Nb8Tl (Fmmm) / DFT (r2SCAN) / volume: 18.5 A^3/atom
TaNbMoPd (F-43m) / MS2 / DOS within ~0.2 eV of EF: 1.122 states/eV per atom / mean Fermi velocity ⟨vF⟩: 3.466 10⁵ m/s
AgSnF6 (P-1), +1.5% biaxial strain in the (001) plane / DFT (PBEsol) / DOS within ~0.2 eV of EF: 0.591 states/eV per atom / ΔE vs. the undeformed cell: 0.205 meV atom⁻¹ / avg. in-plane stress (+ = tension): 0.171 GPa
La2TeS (R3m) / DFT (PBEsol) / mean Fermi velocity ⟨vF⟩: 3.069 10⁵ m/s / modulus of rigidity (Hill average): 36.54 GPa / Hill Young's modulus EH: 93.68 GPa / single-crystal elastic constant C11: 104.0 GPa / single-crystal elastic constant C12: 44.07 GPa / single-crystal elastic constant C13: 58.49 GPa
SnGe2Sb2Te6 (R3m) / r²SCAN+rVV10 / volume: 30.6 A^3/atom
Cd2Hg3S5 (R3m) / hybrid DFT (HSE06) / calculated minimum direct band gap: 0.935 eV
CrB-type ScSi (Cmcm), at 7.5 GPa / r²SCAN-L / DOS within ~0.2 eV of EF: 0.490 states/eV per atom / mean Fermi velocity ⟨vF⟩: 4.449 10⁵ m/s
CoMn2Ni (P4/mmm), at the lattice parameters of CoPt2Ni / r²SCAN+SOC / DOS within ~0.2 eV of EF: 0.506 states/eV per atom / maximum local spin moment: 3.775 μ_B / max. abs. orbital moment on a single atom: 0.060 μ_B
WVZrSnS8 (P-1) / hybrid DFT (HSE06) (remark: without LO-TO splitting) / ω_max(Γ): 375 cm⁻¹
Pd3Sn (R-3m) / HISS / calculated E_gap: 0.00 eV
MnZnSn2O6 (R3) / hybrid DFT (HSE06) / density ρ: 6.421 g/cc / nearest-neighbor distance averaged over all atoms: 2.043 Å / unit-cell parameter a: 5.328 Å / c: 14.32 Å / Mn-site bond length averaged over the 6 nearest neighbours: 2.223 Å
Ta2Nb3WC4 (Pm) / mBEEF (remark: doubtful: it includes the strain energy of another functional's geometry) / mixing energy relative to TaNb2C2 and TaW2C2 in the R-3m structure: 0.165 meV atom⁻¹
TaNi2In (Fm-3m) / DFT (PBEsol) (remark: without LO-TO splitting) / ω_max(Γ): 198 cm⁻¹
SrNiSi (P4/nmm), +1% biaxial strain parallel to (001) / HISS / softest optical mode frequency at q = 0 (negative if unstable): 43.83 cm⁻¹
MgNb2B6 (P6/mmm) / DFT-LDA / DOS within ~0.2 eV of EF: 0.157 states/eV per atom
SrRuP (P4/nmm) / SevenNet-0 (machine-learned potential) (remark: without LO-TO splitting) / ω_max(Γ): 345 cm⁻¹